reaction Pt(acac)* + H* → Pt* + Hacac* on Pt(111), Hacac: acetylacetone (enol), acac: acetylacetonate; rev-vdW-DF2 (remark: the saddle is only one stage's, and another may be higher; DFT didn't follow the whole path); Pt-O bond length in the transition state (breaking bond) 2.10 Å; r(O···H) of the newly forming bond in the transition structure 1.44 Å; TS imaginary mode frequency with a frozen slab (absolute value) 752 cm^-1; q_Bader(ads) at the TS 0.28 e; ZPVE correction to the forward barrier height -0.04 eV